According to r²SCAN+U fit to orders, monoclinic Ac2CoMnO6 (C2/m) has a width of the magnon spectrum from mapping the energies of magnetic orders onto a spin model of 172 meV, a Curie-Weiss temperature from energy mapping of 494 K and a spin wave stiffness coefficient from exchange constants fitted to spin configurations of 222 meV Å².